DFT results

NbB, (001) film, approximately 8 Å thick | r²SCAN (remark: doubtful) | mean density of states in a window of roughly ±0.2 eV centred on EF 0.260 states/eV per atom
CoFe [Cmmm, #65] | PBEsol | mean density of states in a window of roughly ±0.2 eV centred on EF 0.884 states/eV per atom | spin polarisation of the electronic states near the Fermi level -62.42 % | highest spin magnetic moment among all atomic sites 2.571 μB [experiment: Fe0.5Co0.5 (B2, Pm-3m): ordered moment 3 μB (for Fe, ordered alloy, approximate value, polarised neutron diffraction)]
TiCrN₂ [P4/mmm, #123], (110) facet, 8.4 Å thick | PBE | mean density of states in a window of roughly ±0.2 eV centred on EF 0.391 states/eV per atom | spin polarisation of the electronic states near the Fermi level 21.37 % | highest spin magnetic moment among all atomic sites 2.332 μB
PdNiSi₂ [P2₁, #4], (100) facet, 4.5 Å thick | PBEsol | mean density of states in a window of roughly ±0.2 eV centred on EF 0.408 states/eV per atom
RuIr [P4/mmm, #123], (110) facet, 7.6 Å thick | PBE | mean density of states in a window of roughly ±0.2 eV centred on EF 1.221 states/eV per atom
MoReS₂Se₂ [Cm, #8], sheet, thickness 1 layer | PBEsol | mean density of states in a window of roughly ±0.2 eV centred on EF 0.475 states/eV per atom
L1₁-ordered PtCu, (101̄0) facet, 4.7 Å thick | PBE | mean density of states in a window of roughly ±0.2 eV centred on EF 0.935 states/eV per atom
PbSnNF [Pmm2, #25], sheet, 2-layer | rev-vdW-DF2 | mean density of states in a window of roughly ±0.2 eV centred on EF 0.310 states/eV per atom
orthorhombic IrSi, (001) facet, 12.5 Å thick | WC | mean density of states in a window of roughly ±0.2 eV centred on EF 0.459 states/eV per atom
Pb₃Si₂C [I4̄m2, #119], (100) facet, 4.1 Å thick | r²SCAN+rVV10 | mean density of states in a window of roughly ±0.2 eV centred on EF 0.167 states/eV per atom
hexagonal close-packed Tc | revPBE | mean density of states in a window of roughly ±0.2 eV centred on EF 1.003 states/eV per atom
LiRh₂As [Fm3̄m, #225], (110) facet, 4.1 Å thick | LDA | mean density of states in a window of roughly ±0.2 eV centred on EF 0.777 states/eV per atom
Ni3Sn4 [C2/m], (001) surface, 15.3 Å film | LDA | mean density of states in a window of roughly ±0.2 eV centred on EF 0.595 states/eV per atom
WC-type NbN | vdW-DF | mean density of states in a window of roughly ±0.2 eV centred on EF 0.114 states/eV per atom
RhCo [R3̄m, #166], (112̄0) facet, 6.5 Å thick | PBEsol | mean density of states in a window of roughly ±0.2 eV centred on EF 1.510 states/eV per atom | spin polarisation of the electronic states near the Fermi level -22.03 % | highest spin magnetic moment among all atomic sites 1.926 μB
PtAgCu₂ [Pmm2, #25], (110) facet, 6.6 Å thick | WC (remark: doubtful) | mean density of states in a window of roughly ±0.2 eV centred on EF 0.372 states/eV per atom
Au [Im-3m] | LDA | mean density of states in a window of roughly ±0.2 eV centred on EF 0.282 states/eV per atom | average vF 14.06 10⁵ m/s
Pt2Mo-type VNi₂, (001) facet, 7.5 Å thick | WC | mean density of states in a window of roughly ±0.2 eV centred on EF 1.409 states/eV per atom
TaMo₃N₄ [C2/m, #12], (010) facet, 5.7 Å thick | PBEsol | mean density of states in a window of roughly ±0.2 eV centred on EF 0.525 states/eV per atom
CuSb₂GaSe₅ [P3m1, #156], sheet, 2-layer | PBE+D3(BJ) | mean density of states in a window of roughly ±0.2 eV centred on EF 0.204 states/eV per atom
Nb₂GeSe [Imm2, #44], (100) facet, 6.9 Å thick | PBE+SOC | mean density of states in a window of roughly ±0.2 eV centred on EF 0.869 states/eV per atom
Co₂Ni₂Cu, (001) film, thickness: approx. 12 Å, indexing: ordered cell | PBEsol | mean density of states in a window of roughly ±0.2 eV centred on EF 1.125 states/eV per atom | spin polarisation of the electronic states near the Fermi level -72.40 % | highest spin magnetic moment among all atomic sites 1.860 μB
C16 Zr₂Fe, (101) facet, 6.3 Å thick | r²SCAN | mean density of states in a window of roughly ±0.2 eV centred on EF 1.154 states/eV per atom
Hf₂Au, (001) film, around 12 angstroms thick, outermost hafnium swapped out for zirconium | r²SCAN | mean density of states in a window of roughly ±0.2 eV centred on EF 1.084 states/eV per atom